First-principles data

| Crystal | Space group | Method | Formation energy [eV/atom] |
|---|---|---|---|
| tetragonal La4Ca3 | I4/mmm, #139 | MACE-MPA-0 (machine-learned potential) | 0.0 |